First-principles data

According to EAM (force field), Al₃PtTi₂ in Cmmm, No. 65 (remark: doubtful: it relaxed to a cell whose proportions differ from the given one's by over 8%; without LO-TO splitting) has a highest optical phonon frequency at Γ of 297 cm⁻¹.
At the rVV10 level, In2Ga2STeSe2 in Pm shows a heat of formation of -0.47 eV per atom.
According to r2SCAN+D3(BJ)-ATM+SOC, La2AuCu in Pm has a heat of formation of -0.52 eV per atom.
At the EAM (force field) level, hcp silver (under biaxial strain of +2% in the (11-20) plane, other dimensions fixed) shows a lowest q = 0 optical phonon frequency ν_opt (minus sign if imaginary) of 68.29 cm⁻¹.